First-principles data

According to NEVPT2, orthorhombic Mg4O18Si7 in Cccm has a position of the ³T_2(³F) band of Ni²⁺ of 0.93 eV, a ³T1(F) crystal-field transition energy of divalent nickel of 1.61 eV and an energy of the ³T_1(³P) absorption band of Ni²⁺ of 3.23 eV. At the NEVPT2 level, trigonal Ga2Mg3O18Te4 in P321 shows a position of the ³T_2(³F) band of Ni²⁺ of 0.82 eV, a ³T1(F) crystal-field transition energy of divalent nickel of 1.41 eV and an energy of the ³T_1(³P) absorption band of Ni²⁺ of 3.08 eV. According to NEVPT2, forsterite (magnesium orthosilicate) in Pnma has a position of the ³T_2(³F) band of Ni²⁺ of 1.09 eV, a ³T1(F) crystal-field transition energy of divalent nickel of 1.86 eV and an energy of the ³T_1(³P) absorption band of Ni²⁺ of 3.43 eV. According to NEVPT2, trigonal ZnTa2O6 (zinc tantalate) in P-31m has a position of the ³T_2(³F) band of Ni²⁺ of 0.68 eV, a ³T1(F) crystal-field transition energy of divalent nickel of 1.17 eV and an energy of the ³T_1(³P) absorption band of Ni²⁺ of 2.91 eV. According to NEVPT2, langbeinite-type Cs2Mg2Mo3O12 has a position of the ³T_2(³F) band of Ni²⁺ of 0.96 eV, a ³T1(F) crystal-field transition energy of divalent nickel of 1.63 eV and an energy of the ³T_1(³P) absorption band of Ni²⁺ of 3.27 eV. According to NEVPT2, monoclinic ordered Ba2.5Sr0.5MgSi2O8 in C2/m has a position of the ³T_2(³F) band of Ni²⁺ of 0.85 eV, a ³T1(F) crystal-field transition energy of divalent nickel of 1.47 eV and an energy of the ³T_1(³P) absorption band of Ni²⁺ of 3.13 eV. At the NEVPT2 level, trigonal O6Ra2TeZn in P-3m1 shows a position of the ³T_2(³F) band of Ni²⁺ of 0.96 eV, a ³T1(F) crystal-field transition energy of divalent nickel of 1.64 eV and an energy of the ³T_1(³P) absorption band of Ni²⁺ of 3.25 eV. At the NEVPT2 level, orthorhombic MgCrO4 (magnesium chromate) in Pnma shows a position of the ³T_2(³F) band of Ni²⁺ of 0.97 eV, a ³T1(F) crystal-field transition energy of divalent nickel of 1.72 eV and an energy of the ³T_1(³P) absorption band of Ni²⁺ of 3.34 eV. According to NEVPT2, trigonal O6PtTeZn in P312 has a position of the ³T_2(³F) band of Ni²⁺ of 0.77 eV, a ³T1(F) crystal-field transition energy of divalent nickel of 1.32 eV and an energy of the ³T_1(³P) absorption band of Ni²⁺ of 3.02 eV. At the NEVPT2 level, rhombohedral CdHfO3 (cadmium hafnate) in R-3 (ion: Ni2+, site: Cd) shows a position of the ³T_2(³F) band of Ni²⁺ of 0.69 eV, a ³T1(F) crystal-field transition energy of divalent nickel of 1.20 eV and an energy of the ³T_1(³P) absorption band of Ni²⁺ of 2.92 eV. At the NEVPT2 level, rhombohedral Ca4O5Zn in R-3m shows a position of the ³T_2(³F) band of Ni²⁺ of 0.93 eV, a ³T1(F) crystal-field transition energy of divalent nickel of 1.58 eV and an energy of the ³T_1(³P) absorption band of Ni²⁺ of 3.21 eV. According to NEVPT2, Zn35Pd2O39 in P3 has a position of the ³T_2(³F) band of Ni²⁺ of 1.05 eV, a ³T1(F) crystal-field transition energy of divalent nickel of 1.78 eV and an energy of the ³T_1(³P) absorption band of Ni²⁺ of 3.37 eV. According to NEVPT2, MgSiO3 in P-1 has a position of the ³T_2(³F) band of Ni²⁺ of 0.87 eV, a ³T1(F) crystal-field transition energy of divalent nickel of 1.55 eV and an energy of the ³T_1(³P) absorption band of Ni²⁺ of 3.20 eV. At the NEVPT2 level, triclinic MgS2O7 (magnesium pyrosulfate) in P-1 shows a position of the ³T_2(³F) band of Ni²⁺ of 0.87 eV, a ³T1(F) crystal-field transition energy of divalent nickel of 1.50 eV and an energy of the ³T_1(³P) absorption band of Ni²⁺ of 3.17 eV.